Computed values

B3LYP-D4/C-PCM gives the first intermediate in the aqueous cleavage of the Si-P bond of SiH2(OH)-PH2 (a cluster model of phosphorus-doped silicon) by NH2O⁻ (3 further explicit waters, etchant at 1 mol/L, associative path; at this point: adduct) a r(Si–P_leaving) of 2.300 angstrom.